Simulation summary

Compound & Space group & Case & Functional & Remark & Result \\
\hline
orthorhombic LaPdCd$_{2}$ & #63 & after r2SCAN structural relaxation, unit cell with a < c < b & PBEsol + Boltzmann transport with a constant mean free path & the same calculation in r2SCAN missed its lab check; so anisotropic that a polycrystal's value can lie far from the mean & 295 K Hall concentration (unsigned, from the mean Hall coefficient) 1.77 ×10²² cm⁻³; μ$_{H}$(295 K) per nm of mean free path 1.64 cm² V⁻¹ s⁻¹ \\
antiperovskite Y$_{3}$InC & - & at the r2SCAN equilibrium geometry & PBEsol + Boltzmann transport with a constant mean free path & the same calculation in r2SCAN missed its lab check; its Fermi surface is small, so slight doping could change this greatly & 295 K Hall concentration (unsigned, from the mean Hall coefficient) 0.0448 ×10²² cm⁻³; μ$_{H}$(295 K) per nm of mean free path 4.79 cm² V⁻¹ s⁻¹ \\
tetragonal LaNi$_{2}$Ge$_{2}$ & #139 & at the r2SCAN equilibrium geometry & LAK + Boltzmann transport with a constant mean free path & the same calculation in r2SCAN missed its lab check & 295 K Hall concentration (unsigned, from the mean Hall coefficient) 4.42 ×10²² cm⁻³; μ$_{H}$(295 K) per nm of mean free path 1.25 cm² V⁻¹ s⁻¹ \\
orthorhombic LaNi$_{4}$Si & #65 & structure optimized with r2SCAN, axes chosen so that b > a > c & LAK + Boltzmann transport with a constant mean free path & the same calculation in r2SCAN missed its lab check & 295 K Hall concentration (unsigned, from the mean Hall coefficient) 4.43 ×10²² cm⁻³; μ$_{H}$(295 K) per nm of mean free path 1.13 cm² V⁻¹ s⁻¹ \\
SrZn2Ge2 & I4/mmm & r2SCAN structure & PBEsol + Boltzmann transport with a constant mean free path & the same calculation in r2SCAN missed its lab check & 295 K Hall concentration (unsigned, from the mean Hall coefficient) 1.68 ×10²² cm⁻³; μ$_{H}$(295 K) per nm of mean free path 1.51 cm² V⁻¹ s⁻¹ \\
tetragonal Ta$_{2}$Be & #140 & at the r2SCAN equilibrium geometry & r²SCAN + Boltzmann transport with a constant mean free path & this method missed its lab check & 295 K Hall concentration (unsigned, from the mean Hall coefficient) 2.19 ×10²² cm⁻³; μ$_{H}$(295 K) per nm of mean free path 2.41 cm² V⁻¹ s⁻¹ \\
tetragonal YTe$_{2}$ & #129 & at the r2SCAN equilibrium geometry & r²SCAN + Boltzmann transport with a constant mean free path & this method missed its lab check; without dispersion, so weakly bound layers or chains may lie too far apart; may not be converged; so anisotropic that a polycrystal's value can lie far from the mean; numerically unsure, as it hardly conducts in one direction & 295 K Hall concentration (unsigned, from the mean Hall coefficient) 0.601 ×10²² cm⁻³ \\
monoclinic Pd$_{5}$B$_{2}$ & #15 & r2SCAN-optimized geometry with lattice parameters b < c < a & PBEsol + Boltzmann transport with a constant mean free path & the same calculation in r2SCAN missed its lab check & 295 K Hall concentration (unsigned, from the mean Hall coefficient) 9.28 ×10²² cm⁻³; μ$_{H}$(295 K) per nm of mean free path 0.443 cm² V⁻¹ s⁻¹ \\
InNbS2 & P-6m2 & r2SCAN structure & r²SCAN + SOC + Boltzmann transport with a constant mean free path & the same calculation in r2SCAN missed its lab check & 295 K Hall concentration (unsigned, from the mean Hall coefficient) 3.69 ×10²² cm⁻³; μ$_{H}$(295 K) per nm of mean free path 0.655 cm² V⁻¹ s⁻¹ \\
orthorhombic Pd$_{2}$Sn & #62 & DFT-r2SCAN optimised structure, b$_{0}$ < a$_{0}$ < c$_{0}$ & r²SCAN + SOC + Boltzmann transport with a constant mean free path & the same calculation in r2SCAN missed its lab check & 295 K Hall concentration (unsigned, from the mean Hall coefficient) 6.13 ×10²² cm⁻³; μ$_{H}$(295 K) per nm of mean free path 0.709 cm² V⁻¹ s⁻¹ \\
orthorhombic BaPb & #63 & structure optimized with r2SCAN, axes chosen so that b > a > c & r²SCAN + Boltzmann transport with a constant mean free path & this method missed its lab check; so anisotropic that a polycrystal's value can lie far from the mean & 295 K Hall concentration (unsigned, from the mean Hall coefficient) 0.259 ×10²² cm⁻³; μ$_{H}$(295 K) per nm of mean free path 3.99 cm² V⁻¹ s⁻¹ \\
tetragonal LaIrSi$_{3}$ & #107 & at the r2SCAN equilibrium geometry & r²SCAN + Boltzmann transport with a constant mean free path & this method missed its lab check; the bands' parts of the mean Hall coefficient nearly cancel, so unequal scattering could change even its sign & 295 K Hall concentration (unsigned, from the mean Hall coefficient) 3.75 ×10²² cm⁻³; μ$_{H}$(295 K) per nm of mean free path 0.868 cm² V⁻¹ s⁻¹ \\
cubic SrBi$_{3}$ & #221 & at the r2SCAN equilibrium geometry & PBEsol + Boltzmann transport with a constant mean free path & the same calculation in r2SCAN missed its lab check; without dispersion, so weakly bound layers or chains may lie too far apart & 295 K Hall concentration (unsigned, from the mean Hall coefficient) 4.28 ×10²² cm⁻³; μ$_{H}$(295 K) per nm of mean free path 1.11 cm² V⁻¹ s⁻¹ \\
monoclinic Hf$_{4}$CuSi$_{4}$ & #12 & r2SCAN-optimized geometry with lattice parameters b < c < a & PBEsol + Boltzmann transport with a constant mean free path & the same calculation in r2SCAN missed its lab check & 295 K Hall concentration (unsigned, from the mean Hall coefficient) 0.964 ×10²² cm⁻³; μ$_{H}$(295 K) per nm of mean free path 3.05 cm² V⁻¹ s⁻¹ \\
tetragonal SrPt$_{2}$As$_{2}$ & #129 & at the r2SCAN equilibrium geometry & PBEsol + Boltzmann transport with a constant mean free path & the same calculation in r2SCAN missed its lab check; so anisotropic that a polycrystal's value can lie far from the mean & 295 K Hall concentration (unsigned, from the mean Hall coefficient) 2.41 ×10²² cm⁻³; μ$_{H}$(295 K) per nm of mean free path 1.61 cm² V⁻¹ s⁻¹ \\
cubic MgAg$_{2}$In & #225 & at the r2SCAN equilibrium geometry & r²SCAN + SOC + Boltzmann transport with a constant mean free path & the same calculation in r2SCAN missed its lab check; the lattice has imaginary phonons at 295 K in one or more functionals & 295 K Hall concentration (unsigned, from the mean Hall coefficient) 2.64 ×10²² cm⁻³; μ$_{H}$(295 K) per nm of mean free path 1.94 cm² V⁻¹ s⁻¹ \\
cubic Ti$_{4}$P$_{3}$ & #220 & at the r2SCAN equilibrium geometry & r²SCAN + Boltzmann transport with a constant mean free path & this method missed its lab check & 295 K Hall concentration (unsigned, from the mean Hall coefficient) 1.79 ×10²² cm⁻³; μ$_{H}$(295 K) per nm of mean free path 2.14 cm² V⁻¹ s⁻¹ \\
Sr3Ge2N2 & P21/m & r2SCAN structure, axes b < a < c & r²SCAN + SOC + Boltzmann transport with a constant mean free path & the same calculation in r2SCAN missed its lab check; so anisotropic that a polycrystal's value can lie far from the mean; numerically unsure, as it hardly conducts in one direction & 295 K Hall concentration (unsigned, from the mean Hall coefficient) 2.85 ×10²² cm⁻³ \\
Ag2ScAl & Fm-3m & r2SCAN structure & LAK + Boltzmann transport with a constant mean free path & the same calculation in r2SCAN missed its lab check & 295 K Hall concentration (unsigned, from the mean Hall coefficient) 2.33 ×10²² cm⁻³; μ$_{H}$(295 K) per nm of mean free path 1.76 cm² V⁻¹ s⁻¹ \\
MoPt2-type WPt$_{2}$ & - & r2SCAN-relaxed structure, a < b < c & r²SCAN + Boltzmann transport with a constant mean free path & this method missed its lab check; so anisotropic that a polycrystal's value can lie far from the mean & 295 K Hall concentration (unsigned, from the mean Hall coefficient) 4.60 ×10²² cm⁻³; μ$_{H}$(295 K) per nm of mean free path 1.53 cm² V⁻¹ s⁻¹ \\
cubic LiPt$_{2}$ & #227 & at the r2SCAN equilibrium geometry & LAK + Boltzmann transport with a constant mean free path & the same calculation in r2SCAN missed its lab check & 295 K Hall concentration (unsigned, from the mean Hall coefficient) 3.68 ×10²² cm⁻³; μ$_{H}$(295 K) per nm of mean free path 1.35 cm² V⁻¹ s⁻¹ \\
SrRh6As4 & P-6m2 & r2SCAN structure & r²SCAN + SOC + Boltzmann transport with a constant mean free path & the same calculation in r2SCAN missed its lab check & 295 K Hall concentration (unsigned, from the mean Hall coefficient) 10.4 ×10²² cm⁻³; μ$_{H}$(295 K) per nm of mean free path 0.311 cm² V⁻¹ s⁻¹ \\
cubic LaRhSi & #198 & at the r2SCAN equilibrium geometry & PBEsol + Boltzmann transport with a constant mean free path & the same calculation in r2SCAN missed its lab check & 295 K Hall concentration (unsigned, from the mean Hall coefficient) 0.582 ×10²² cm⁻³; μ$_{H}$(295 K) per nm of mean free path 2.80 cm² V⁻¹ s⁻¹ \\
rhombohedral Sr$_{3}$Au$_{2}$ & #148 & at the r2SCAN equilibrium geometry & PBEsol + Boltzmann transport with a constant mean free path & the same calculation in r2SCAN missed its lab check; the mean Hall coefficient's sign depends on the scattering that is assumed & 295 K Hall concentration (unsigned, from the mean Hall coefficient) 1.33 ×10²² cm⁻³; μ$_{H}$(295 K) per nm of mean free path 1.35 cm² V⁻¹ s⁻¹ \\